Computed values

[PBEsol on r2SCAN+rVV10 geometries] shorted metal-ferroelectric-metal structure of Pca2_1 ZrO2(001) with W(110) as top and bottom electrodes, 8 cation planes thick, bcc W strained to fit the film, abrupt single-domain model, polarization counted from cubic fluorite, with 1 O added for each outermost cation at its top interface, polarized toward the top interface (remark: not checked against measurements): shift of the top interface's electron barrier from the stoichiometric interface's = -0.56 eV
[r2SCAN+rVV10] short-circuited RuAl(110)/Hf0.5Zr0.5O2(001)/RuAl(110) capacitor with a ferroelectric Pca2_1 film, 8 cation planes thick, ordered alloy, CsCl-type RuAl strained to fit the film, abrupt single-domain model, polarization counted from cubic fluorite, with 1/2 O removed for each outermost cation at its top interface, polarized away from the top interface (remark: not checked against measurements): shift of the top interface's electron barrier from the stoichiometric interface's = -0.21 eV
[PBEsol on r2SCAN+rVV10 geometries] ferroelectric Pca2_1 Hf0.5Zr0.5O2(001) film sandwiched between Ti-terminated TiN(111) electrodes under short-circuit conditions, 8 cation planes thick, ordered alloy, rock-salt TiN strained to fit the film, abrupt single-domain model, polarization counted from cubic fluorite, with 1 O removed for each outermost cation at its top interface, polarized toward the top interface (remark: not checked against measurements; a band edge is near the Fermi level in r2SCAN+rVV10, so carriers may spill into the film; electrons in the film probably pin an interface's barrier; the reference film became distorted at an interface): shift of the top interface's electron barrier from the stoichiometric interface's = -0.16 eV
[TASK on r2SCAN+rVV10 geometries] a shorted capacitor of polar (Pca21) ZrO2 (111) between Ru(0001) electrodes, 6 cation planes thick, hcp Ru strained to fit the film, abrupt single-domain model, polarization counted from cubic fluorite, with 1/2 F added for each outermost cation at its top interface, polarized toward the top interface (remark: not checked against measurements; rough, as the potential in the film isn't linear; the film became distorted at an interface): shift of the top interface's electron barrier from the stoichiometric interface's = 0.12 eV
[PBEsol on r2SCAN+rVV10 geometries] a shorted capacitor of tetragonal (P4mm) PbTiO3 (001) between SrO-ended SrRuO3(001) electrodes, 17 cation planes thick, ending in TiO2, cubic perovskite SrRuO3 strained to fit the film, abrupt single-domain model, with Nb in place of all the outermost cations at its top interface, polarized away from the top interface (remark: not checked against measurements; sensitive to the k-mesh; carriers spilled into the film in r2SCAN+rVV10, so barriers and fields reflect a pinned band edge, not the interface; electrons in the film probably pin an interface's barrier; sensitive to spin in the reference capacitor; a band edge is near the Fermi level in r2SCAN+rVV10, so carriers may spill into the film in the reference capacitor): shift of the top interface's electron barrier from the stoichiometric interface's = -0.93 eV
[LDA on r2SCAN+rVV10 geometries] shorted metal-ferroelectric-metal structure of Pca2_1 ZrO2(001) with Mo(110) as top and bottom electrodes, 8 cation planes thick, bcc Mo strained to fit the film, abrupt single-domain model, polarization counted from cubic fluorite, with 1 O added for each outermost cation at its top interface, polarized away from the top interface (remark: not checked against measurements): shift of the top interface's electron barrier from the stoichiometric interface's = 0.21 eV
[LDA on r2SCAN+rVV10 geometries] shorted metal-ferroelectric-metal structure of Pca2_1 Hf0.5Zr0.5O2(001) with Mo(110) as top and bottom electrodes, 8 cation planes thick, ordered alloy, bcc Mo strained to fit the film, abrupt single-domain model, polarization counted from cubic fluorite, with Zr in place of all the outermost cations at its top interface, polarized toward the top interface (remark: not checked against measurements): shift of the top interface's electron barrier from the stoichiometric interface's = 0.65 eV
[r2SCAN+rVV10] wurtzite Al0.67Sc0.33N(0001) thin-film capacitor with its top and bottom Mo(110) electrodes shorted together, 8 cation planes thick, ordered alloy with zigzag chains of the rarer cation, bcc Mo strained to fit the film, abrupt single-domain model, with Hf in place of all the outermost cations at its top interface, polarized toward the top interface (remark: not checked against measurements): shift of the top interface's electron barrier from the stoichiometric interface's = -0.39 eV
[r2SCAN+rVV10] shorted metal-ferroelectric-metal structure of Pca2_1 Hf0.5Zr0.5O2(001) with W(110) as top and bottom electrodes, 8 cation planes thick, ordered alloy, bcc W strained to fit the film, abrupt single-domain model, polarization counted from cubic fluorite, with Zr in place of all the outermost cations at its top interface, polarized toward the top interface (remark: not checked against measurements): shift of the top interface's electron barrier from the stoichiometric interface's = 0.07 eV
[r2SCAN+rVV10] a shorted capacitor of wurtzite AlN (0001) between Ru(0001) electrodes, 8 cation planes thick, hcp Ru strained to fit the film, abrupt single-domain model, with 2/3 N added for each outermost cation at its top interface, polarized toward the top interface (remark: not checked against measurements; sensitive to the k-mesh in the reference capacitor): shift of the top interface's electron barrier from the stoichiometric interface's = -0.18 eV
[RPBE on r2SCAN+rVV10 geometries] a shorted capacitor of polar (Pca21) Hf0.5Zr0.5O2 (111) between Ir(111) electrodes, 6 cation planes thick, ordered alloy, fcc Ir strained to fit the film, abrupt single-domain model, polarization counted from cubic fluorite, with 1/2 H added for each outermost cation at its top interface, polarized toward the top interface (remark: not checked against measurements): shift of the top interface's electron barrier from the stoichiometric interface's = -0.24 eV
[PBEsol on r2SCAN+rVV10 geometries] shorted metal-ferroelectric-metal structure of Pca2_1 HfO2(001) with W(110) as top and bottom electrodes, 8 cation planes thick, bcc W strained to fit the film, abrupt single-domain model, polarization counted from cubic fluorite, with 1/2 O removed and 1/2 N added for each outermost cation at its top interface, polarized away from the top interface (remark: not checked against measurements): shift of the top interface's electron barrier from the stoichiometric interface's = -0.08 eV